DFT results

We ran PBEsol on AgRbCsSbCl6 (F-43m) (remark: doubtful: the cell and its end members may not have kept one structure) and found that its ΔE_mix vs. Fm-3m Cs2AgSbCl6 and Fm-3m Rb2AgSbCl6 is 0.209 meV/atom.